DFT results

At the r2SCAN meta-GGA level, Pd5Zr3 (P4/mmm) shows a shear modulus of 51.5 GPa, a Young's modulus of 139 GPa, a Poisson ratio of 0.35, a density of 9.53 g/cm³, a hydrostatic bulk modulus of 159 GPa and a universal anisotropy index of 0.89.
According to r2SCAN meta-GGA, Si3Y2 (Imm2) has a shear modulus of 46.1 GPa, a Young's modulus of 117 GPa, a Poisson ratio of 0.26, a density of 4.05 g/cm³, a hydrostatic bulk modulus of 81.0 GPa and a universal anisotropy index of 0.63.
At the r2SCAN meta-GGA level, As2GaKO7 (P-1) shows a shear modulus of 37.8 GPa, a Young's modulus of 92.0 GPa, a Poisson ratio of 0.22, a density of 4.03 g/cm³, a hydrostatic bulk modulus of 50.1 GPa and a universal anisotropy index of 0.72. Measurements on it find a density of 4.065 g/cm³ (triclinic, calculated from X-ray cell).
At the r2SCAN meta-GGA level, L10 IrTa shows a shear modulus of 116 GPa, a Young's modulus of 309 GPa, a Poisson ratio of 0.33, a density of 19.6 g/cm³, a hydrostatic bulk modulus of 296 GPa and a universal anisotropy index of 0.79.
According to r2SCAN+rVV10, SrCaCo (C2/m) has a shear modulus of 10.2 GPa, a Young's modulus of 25.9 GPa, a Poisson ratio of 0.27, a density of 3.04 g/cm³, a hydrostatic bulk modulus of 17.4 GPa and a universal anisotropy index of 3.9.
According to r2SCAN meta-GGA, FeCoB (Fmmm) has a shear modulus of 148 GPa, a Young's modulus of 374 GPa, a Poisson ratio of 0.26, a density of 7.87 g/cm³, a hydrostatic bulk modulus of 263 GPa and a universal anisotropy index of 0.06.
According to r2SCAN meta-GGA, CuScYZn (F-43m) has a shear modulus of 33.4 GPa, a Young's modulus of 87.5 GPa, a Poisson ratio of 0.31, a density of 5.52 g/cm³, a hydrostatic bulk modulus of 77.4 GPa and a universal anisotropy index of 0.20.
At the r2SCAN meta-GGA level, F5GaMg (P212121) shows a shear modulus of 38.3 GPa, a Young's modulus of 98.0 GPa, a Poisson ratio of 0.28, a density of 4.01 g/cm³, a hydrostatic bulk modulus of 73.6 GPa and a universal anisotropy index of 1.6.
According to r2SCAN meta-GGA, HfO6Sr4 (R-3c) has a shear modulus of 51.9 GPa, a Young's modulus of 132 GPa, a Poisson ratio of 0.27, a density of 6.02 g/cm³, a hydrostatic bulk modulus of 95.2 GPa and a universal anisotropy index of 0.48.
According to r2SCAN meta-GGA, AsPd5Sn (P4/mmm) has a shear modulus of 40.1 GPa, a Young's modulus of 111 GPa, a Poisson ratio of 0.38, a density of 10.6 g/cm³, a hydrostatic bulk modulus of 160 GPa and a universal anisotropy index of 0.18.
According to r2SCAN meta-GGA, Ca2Pt4Al3 (Cmce) has a shear modulus of 44.2 GPa, a Young's modulus of 118 GPa, a Poisson ratio of 0.34, a density of 9.76 g/cm³, a hydrostatic bulk modulus of 124 GPa and a universal anisotropy index of 0.74.
At the r2SCAN+rVV10 level, HfTe6Ti2 (P-31m) shows a shear modulus of 20.2 GPa, a Young's modulus of 49.5 GPa, a Poisson ratio of 0.23, a density of 6.74 g/cm³, a hydrostatic bulk modulus of 27.5 GPa and a universal anisotropy index of 1.3.